Simulation summary

compound, symmetry, functional, volume [Å³ per atom]
Sn4Sb2Te, R-3m, r2SCAN, 30.4